First-principles data

formula	symmetry	method	rms thermal displacement of K atoms parallel to c at 298 K [angstrom]	rms displacement of K perpendicular to c at 298 K [angstrom]	rms thermal displacement of La atoms parallel to c at 298 K [angstrom]	rms displacement of La perpendicular to c at 298 K [angstrom]	rms thermal displacement of O atoms parallel to c at 298 K [angstrom]	rms displacement of O perpendicular to c at 298 K [angstrom]
KLaO2	#166	DFT-r2SCAN	0.108	0.131	0.097	0.068	0.100	0.094